Computed values

| Crystal | Space group | System | Method | Remark | Result |
|---|---|---|---|---|---|
| the second intermediate in the aqueous cleavage of the Si-Sn bond of SiF3-SnH3 (a cluster model of SiGeSn) by water | - | 3 further explicit waters, in pure water, associative path; at this point: adduct | B3LYP-D4/C-PCM | - | Si–Sn(leaving group) distance 2.583 Å; d(Si–O) of the new bond 1.694 Å; angle between the newly bound group and the leaving group at the reaction center 122 degrees |
| dissociation of adsorbed CH3C(CH2)O into adsorbed CH3C(CH)O and H on Cu(111) | - | - | harmonic transition-state theory on rev-vdW-DF2 | this method missed its lab check on barriers | decadic logarithm of the forward rate coefficient in s⁻¹ at 200 °C 2.7; decadic logarithm of the forward rate coefficient in s⁻¹ at 300 °C 4.5; decadic logarithm of the forward rate coefficient in s⁻¹ at 400 °C 5.7; base-10 logarithm of the per-site reverse rate constant in s⁻¹ at 300 °C and unit coverages 6.7 |
| regular O atom near the a-Al2O3/a-InGaZnO4 interface | - | 5.1 Å into the amorphous Al2O3 from interface 1, total charge +1, reaction: O-H → H on another O, sought towards the channel's middle | r2SCAN + harmonic transition-state theory | one path at one site in one model; only H's modes are counted; no tunnelling; not checked against measurements | factor by which the forward reaction is faster with hydrogen than with deuterium at 125 °C 3.2; factor by which the forward reaction is faster with hydrogen than with deuterium at 400 °C 2.2; KIE (kH/kD) of the reverse reaction at 125 °C 2.7; KIE (kH/kD) of the reverse reaction at 400 °C 1.9 |
| an isolated pair of neutral Ne and Cu atoms | - | lowest electronic state found, relative to the separate atoms | scalar-relativistic PBE0 | not checked against measurements | energy relative to the separated atoms at R = 0.45 Å 771.5 eV; energy relative to the separated atoms at R = 0.5 Å 559.5 eV; energy relative to the separated atoms at R = 0.6 Å 314.5 eV; energy relative to the separated atoms at R = 0.7 Å 189.0 eV; energy relative to the separated atoms at R = 0.8 Å 117.3 eV; energy relative to the separated atoms at R = 0.9 Å 72.09 eV |
| reaction TiBr4(g) + 3/2 SiH4(g) → TiSi(s) + 1/2 SiBr2(g) + 3/2 H2(g) + 3 HBr(g) | - | - | RPBE//rev-vdW-DF2 | this method missed its lab check, putting depositions too far uphill | ΔEel for the reaction 3.20 eV; ΔG_rxn (200 °C, each gas at 1 bar) 1.63 eV; ΔG_rxn (300 °C, each gas at 1 bar) 1.33 eV; ΔG_rxn (400 °C, each gas at 1 bar) 1.03 eV |
| oxygen vacancy near the a-ZrO2/a-Al2O3 interface | - | 5.4 Å into the amorphous ZrO2 from interface 1, at a site bonded to 3 Zr | r²SCAN | one site in one model; a lower structure may be missing; the same calculation in HSE06 missed its lab check | U_eff = E(q+1) + E(q−1) − 2E(q) at q = +1 0.00 eV |
| gaseous ZrBr4 | - | name: zirconium tetrabromide | ωB97X-D3(BJ) | - | net atomic charge of zirconium in the Hirshfeld scheme 0.50 e; Hirshfeld (stockholder) charge of each Br atom -0.12 e |
| *CH3 + *O → *CH2 + *OH on Ir(211) | - | - | harmonic transition-state theory on RPBE//rev-vdW-DF2 | - | lg(kf/s⁻¹) at 200 °C, site-normalised, unit coverages -1.6; lg(kf/s⁻¹) at 300 °C, site-normalised, unit coverages 1.0; lg(kf/s⁻¹) at 400 °C, site-normalised, unit coverages 2.9; base-10 logarithm of the per-site reverse rate constant in s⁻¹ at 300 °C and unit coverages 0.1 |
| aqueous acid–base equilibrium [Sb(C2H3O2)(OH)2(H2O)] ⇌ H⁺ + [Sb(C2H3O2)(OH)3]⁻ | - | ligand, in any protonation state: acetate | DLPNO-CCSD(T)/CBS//B3LYP-D4 plus ωB97M-V/SMD solvation with no outer waters and a literature proton hydration energy | the same calculation in ωB97M-V/SMD missed its lab check; the method's mean absolute error on like measurements is 4.4 log units | −log₁₀ Ka (T = 25 °C) 7.6 |
| amorphous In-Ga oxide (In:Ga = 3:1) | - | O atom (bonded to 3 In; 2.90 Å from the defect) at an O vacancy holding two H (charge +2; as one H on metal and a hydroxyl; the missing O was bonded to 1 In and 2 Ga; nearest metals In at 1.8 Å, Ga at 1.8 Å, Ga at 2.7 Å, Ga at 2.9 Å and Ga at 3.5 Å) | r²SCAN | such values missed their lab check; a learned potential made the glass | ¹⁷O QCC (C_Q) -2.86 MHz; electric-field-gradient (EFG) asymmetry η 0.53 |
| gas-phase ion-pair formation e⁻ + GeCl3(NMe2) → GeCl2(NMe2)⁺ + Cl⁻ + e⁻ | - | - | ωB97M-V//ωB97X-D3(BJ) | not checked against measurements | Eth (thermochemical, 0 K) 7.57 eV |
| wurtzite ZnO with 50% Cd on the cation sublattice | - | stress-free, one quasi-random Zn24Cd24O48 cell | r2SCAN+rVV10 | the gap is narrow, which makes responses unsure | mean Z*⊥(Zn), perpendicular to c 2.20 e; average Born effective charge of Zn along the c axis 2.20 e; mean Z*⊥(Cd), perpendicular to c 2.28 e; average Born effective charge of Cd along the c axis 2.28 e; mean Z*⊥(O), perpendicular to c -2.24 e; average Born effective charge of O along the c axis -2.24 e |
| zircon-type hafnium silicate | - | nearest-neighbor H_i–F_O pair, charge 0, C1 symmetry, local vibrational mode: the highest of 4, mainly a stretch of Si-H | r²SCAN | - | vibrational frequency in the harmonic approximation 2357 cm-1; ω_harm (96-site cell, 1 k-point) 2366 cm-1; harmonic wavenumber with deuterium substituted for the hydrogen atom of the defect 1695 cm-1; harmonic frequency with one ²⁸Si atom 1.45 Å from the defect's H replaced by ³⁰Si 2354 cm-1 |
| Ru2Al3 | I4/mmm, tetragonal | - | rev-vdW-DF2 | - | shortest Al-Al interatomic distance 2.712 Å; d_min(Al-Ru) 2.522 Å; shortest Ru-Ru interatomic distance 3.032 Å |
| amorphous Al2Ti (a-Al2Ti) | - | melt-quenched, atoms at rest | PBEsol + Kubo-Greenwood | the same calculation in r2SCAN missed its lab check on glasses; a learned potential made the glass | residual electrical resistivity ρ_res 180 uOhm cm |
| ferroelectric lithium niobate | - | S_O, with the pure elements as reservoirs | r2SCAN with HSE06 band edges | not checked against measurements | E_form (EF at midgap) 4.06 eV; thermodynamically stable charge state at EF = E_VBM + Eg/2 2 e |
| breaking of the W-O bond in a cluster model of WO3, WO2(OH)-OWO2OH, on reaction with H3PO4 in the aqueous phase | - | 3 further explicit waters, etchant at 1 mol/L, a path on which the metal first binds the new group | ωB97M-V/SMD//B3LYP-D4 | this method missed its lab check; no saddle was found, so a constrained structure stands in for it; in ωB97M-V/SMD it lies below a neighboring minimum, so is no barrier from that side; includes the metal's uptake of water; the metal may hold too few waters; forms with a further bridge, which can be much lower, were left out | TS3 free energy vs. free reactants (W-O bond rupture, 25 °C) 8.0 kJ/mol |
| reduced-density amorphous InGaZnO4 (ρ = 5.53 g cm⁻³) | - | Ga atom (bonded to 4 O; 3.89 Å from the defect) at an O vacancy holding one H (charge -1; as H on metal; the missing O was bonded to 1 In and 2 Ga; nearest metals Ga at 1.6 Å, In at 2.3 Å, Ga at 2.6 Å, Zn at 3.5 Å and Ga at 3.5 Å) | HSE06 on r2SCAN geometries | such values missed their lab check; a learned potential made the glass; metals trap two of the electrons, and in HSE06 such forms are almost never as stable as charge +1; includes a lasting rearrangement of the glass | ⁷¹Ga C_Q -15.5 MHz |
| otherwise clean Si(001)-2×1 with one Ge atom replacing the atom at the nearest equivalent top site not bonded to the site | - | reaction BH2* → BH* + H* (decomposition of an adsorbed fragment; the group's H moves to a surface Si atom that is three or more bonds from its site, and its B atom bonds to a surface Si atom that is two bonds from its site) at the two atoms of one dimer (Si-BH2 and Si-H), 2.36 nm² cell | r2SCAN+rVV10 | a bare dimer is flat rather than buckled in some state; the surface rearranged as it relaxed | formed H-Si bond length in the final state (FS) 1.49 Å; formed B-Si bond length in the final state (FS) 2.00 Å |
| β-silicon nitride | - | nearest-neighbor O_N–O_N pair, in its lowest form at each charge | DD-r2SCAN | the pair may not be bound; its two charges lie on unlike sites or axes; not checked against measurements | transition level (2+/0) above Ev 3.74 eV; shift per unit pressure of the (+2/0) defect level measured from the valence band edge, ET − EV 29 meV/GPa; ∂(E_CBM − ε(+2/0))/∂P -15 meV/GPa |
| Er-substituted AlN in the rocksalt structure (Er cation-site fraction 4.17%) | - | stress-free, one quasi-random Al46Er2N48 cell | GGA-PBEsol | not checked against measurements | a-axis lattice constant 4.092 Å |
| zinc-blende InP | F-43m | Nb on In's site, neutral, 2 unpaired electrons, 1e20 defects/cm³ | r2SCAN + T-matrix and Boltzmann transport | this method missed its lab check; leaves out scattering by the defect's spin or reorientation | 200 K lattice thermal conductivity 57.9 W/m·K; 400 K lattice thermal conductivity 29.9 W/m·K; 600 K lattice thermal conductivity 19.0 W/m·K |
| amorphous 2:1:2 indium-gallium-zinc oxide | - | Zn atom (bonded to 4 O at 1.87 to 2.09 Å), defect-free, quenched sample 4 | LAK on r2SCAN geometries | such values missed their lab check; a learned potential made the glass | electric quadrupole interaction constant C_Q(⁶⁷Zn) 29.3 MHz |
| Ru grown pseudomorphically on fcc Co(110) | - | 3 monolayers | r2SCAN+rVV10 | - | E_vac − EF 4.71 eV; shortest distance between the first layer and substrate Co atoms 2.56 Å; average Bader charge of the first-layer atoms -0.11 e; absolute value of the Hirshfeld-projected spin moment per atom, top layer 0.12 μ_B; Ed − EF of the surface layer -1.68 eV |
| silicon (Si) | - | nearest-neighbor H_i–Ag_Si pair, charge +1, spin 1/2, about C1 symmetry, nucleus: Si with 4 Si at 2.36 to 2.37 Å, 3.76 Å from the atom with the most spin | DD-PBE0 on HSE06 geometries | - | net unpaired spin inside the atomic Voronoi polyhedron 0.031 electrons |
| a-SiO2 slab with 4.1 surface OH per nm² | - | bis(ethylcyclopentadienyl)ruthenium adsorbed on a full inhibitor layer of dichlorodimethylsilane (bound by SiMe2Cl2 + H* → SiC2H6Cl* + HCl; 2.8 per nm²), 1.45 nm² cell | r2SCAN+rVV10 | one patch of a glass that a learned potential made; the slab has a lower form | interatomic distance of the closest molecule–inhibitor hydrogen–hydrogen pair 2.18 Å; vertical position of the precursor's Ru atom relative to the topmost non-hydrogen atom of the unperturbed layer, positive above 2.0 Å; net QTAIM (Bader) charge of the adsorbed species 0.00 e |
| Bi_W point defect in suspended monolayer 2H-WSe2 | - | - | HSE | such values missed their lab check | donor level (+/0) above Ev 0.15 eV; donor level (+/0) below Ec 1.92 eV; position of the +1/0 defect transition level relative to E_vac -5.32 eV; acceptor level (0/−) above Ev 1.05 eV; acceptor level (0/−) below Ec 1.02 eV; position of the 0/-1 defect transition level relative to E_vac -4.42 eV |
| clean GaN(10-10) | - | band of the O-H stretch of OH bonded to Ga (one mode per cell) at the reacting site after the step H2O(g) → OH* + H* (at two bonded surface atoms (bare Ga and bare N)), 1.3 nm² cell | rev-vdW-DF2 | the product may have lower forms | average bond length for the stretching mode 0.977 Å |
| amorphous 5:1:6 indium-gallium-zinc oxide | - | Zn atom (bonded to 5 O; 2.75 Å from the defect) at interstitial H (charge +1; as a hydroxyl; nearest metals Zn at 2.6 Å, Zn at 2.6 Å, In at 2.6 Å, Zn at 2.8 Å and Zn at 2.8 Å) | HSE06 on r2SCAN geometries | such values missed their lab check; a learned potential made the glass; includes a lasting rearrangement of the glass | electric quadrupole interaction constant C_Q(⁶⁷Zn) 11.2 MHz |
| atomic fluorine occupying a subsurface interstice of aluminum/scandium-terminated Al3Sc(111) | - | the most weakly bound atom of an adsorbed layer of 10.3 F atoms/nm² (9 per cell), with the others left on the surface, most stable site up to 2.15 Å deep | rev-vdW-DF2 | - | vertical position of F above the clean surface's outermost atoms -0.62 Å; nearest-neighbor F–Al distance 1.94 Å; nearest-neighbor F–Sc distance 2.17 Å; d(F–F) to the nearest other atom of the adlayer 2.40 Å; atoms-in-molecules (AIM) charge of fluorine -1.04 e |
| antimony-doped silicon (Fd-3m) with a substitutional dopant concentration of 3.9×10²⁰ cm⁻³ (0.781 at.%) | - | periodic array of neutral dopants, at the undoped r2SCAN lattice, no spin-orbit coupling | LAK on r2SCAN geometries | the same calculation in HSE06 missed its lab check | calculated Δ(EC − EV) of the pristine host with the same density n of jellium-compensated electrons -0.002 eV; electron effective mass from the plasma frequency (undoped host in jellium, same n) 0.341 m₀; unscreened ħω_p (undoped host, same electron count, jellium background) 1.25 eV |
| N substituting for one Ti atom at a depth of 5.1 Å in Si/Ti-terminated Ti5Si3(0001) | - | N relaxes off the site | rev-vdW-DF2 | - | vertical position of N above the clean surface's outermost atoms -3.75 Å; N displacement from the ideal lattice site 2.40 Å; nearest-neighbor N–Ti distance 2.06 Å; atoms-in-molecules (AIM) charge of nitrogen -1.59 e; maximum displacement of the host atoms 0.15 Å |